Computed values

r2SCAN+rVV10 predicts that the neutral point defect Zr_Ba (site 2 of 2) in Ba3ZrTi2O9 in P-3m1 (30-atom host supercell) (remark: doubtful: the moment doesn't fit the electron count, so bands are partly filled on this k-mesh) has a total magnetic moment per cell of 1.824 Bohr magnetons and a maximum local spin moment of 0.902 Bohr magnetons.

WC predicts that the point defect I_Te in Ag2ZnSnS3Te in P1 (1 of 5 replaced) (remark: doubtful) has a total magnetic moment per cell of 0.245 Bohr magnetons and a maximum local spin moment of 0.062 Bohr magnetons.

rVV10 predicts that the neutral point defect V_Tl in TlGeF2Br in P-1 (30-atom host supercell) (remark: doubtful: this method may have relaxed the cell to another structure than the given one) has a total magnetic moment per cell of 0.328 Bohr magnetons and a maximum local spin moment of 0.031 Bohr magnetons.

Hartree-Fock gives the point defect Pt_Rh in BaRhSbO6 in P312 (1 of 6 replaced) a total magnetic moment per cell of 11 Bohr magnetons.

GGA-PBEsol predicts that the neutral point defect V_Zn (site 4 of 4) in CdZn2Te3 in P3m1 (36-atom host supercell) (remark: doubtful: the moment doesn't fit the electron count, so bands are partly filled on this k-mesh) has a total magnetic moment per cell of 0.584 Bohr magnetons and a maximum local spin moment of 0.060 Bohr magnetons.

GGA-PBEsol gives a neutral Al vacancy (site 1 of 5) in Ga2Al5P4As3 in R3m (42-atom cell) (remark: doubtful: it relaxed to a cell whose proportions differ from the given one's by over 8%) a total magnetic moment per cell of 1.36 Bohr magnetons and a maximum local spin moment of 0.201 Bohr magnetons.

DFT-LDA predicts that the point defect In_Cd in zinc blende cadmium(II) selenide in F-43m (1 of 16 replaced) (remark: doubtful) has a total magnetic moment per cell of 0.497 Bohr magnetons and a maximum local spin moment of 0.059 Bohr magnetons.

HLE17 gives the point defect Ge_Al in cubic double perovskite strontium aluminum niobate (1 of 4 replaced) (remark: doubtful) a total magnetic moment per cell of 1.028 Bohr magnetons.

r2SCAN+rVV10 predicts that the point defect Mn_Ag (site 1 of 2) in BeAg2SiSe4 in I-4 (25% Mn substitution) has a total magnetic moment per cell of 4.042 Bohr magnetons and a maximum local spin moment of 4.046 Bohr magnetons.

optB86b-vdW+U predicts that the point defect Gd_Ti in cubic perovskite strontium titanium trioxide (25% Gd substitution) (remark: doubtful) has a total magnetic moment per cell of 6.129 Bohr magnetons and a maximum local spin moment of 6.791 Bohr magnetons.

TASK predicts that the neutral point defect V_Li in NaLiSiH6 in P312 (72-atom host supercell) has a total magnetic moment per cell of 1 Bohr magnetons and a maximum local spin moment of 0.032 Bohr magnetons.

r2SCAN+rVV10 predicts that the point defect Ru_Hf in cotunnite hafnium(IV) oxide in Pnma (1 of 8 replaced) has a total magnetic moment per cell of 2 Bohr magnetons.